First-principles data

SCAN gives Mo3WS8 (Pm, No. 6) a theoretical band gap of 0.00 eV.